DFT results

amorphous-phase InGaZnO4, Ga atom (bonded to 4 O at 1.81 to 1.87 Å) (the lower in coupling of 2 such), quenched, defect-free, sample ID 4 by r²SCAN (remark: such values missed their lab check; a learned potential made the glass) => ⁷¹Ga quadrupole coupling C_Q (eQV_zz/h) -12.4 MHz, asymmetry parameter η of the electric field gradient tensor 0.58
amorphous SiO2 surface bearing 4.1 OH groups per nm², reaction O-H* + MoCl5 → O-MoCl4* + HCl at a full inhibitor layer of CF3COOH (bound by CF3COOH + OH* → C2O2F3* + H2O; 3.4 per nm²), lateral cell area 1.45 nm², under 10 Pa of gas by transition-state theory on rev-vdW-DF2//r2SCAN+rVV10 (remark: not checked against measurements; a higher saddle may lie on the way; one patch of a glass that a learned potential made; the slab has a lower form; with estimated vibrations) => log10(k/s⁻¹) from the adsorbed state at 400 °C -5.3
(2×2)-O/Ru(0001) (0.25 ML, hcp hollow), surface O atom (bonded to Ru, and to Si of the adsorbate; 0.8 Å above the adsorbate-free surface's top heavy atom) beside reacted SiH2I2 (split into HISi (on O and Ru), H (on Ru) and I (on Ru)), at a coverage of 0.99/nm² by PBEsol ΔSCF on r2SCAN+rVV10 geometries (remark: its lab check passed, but had no case like this; other products may be lower) => E_B(O 1s) (E_F = 0, calibrated to one experimental line) 529.45 eV
polar orthorhombic hafnium dioxide (Pca2_1), O-site vacancy, O site, CN = 4 (Hf), d_avg = 2.18 Å, M = 0 μB (q = 0), 1 μB (q = -1) by HISS (remark: such barriers missed their lab check, and real ones can be far lower) => Marcus activation energy for electron capture by the defect in charge state 0 0.00 eV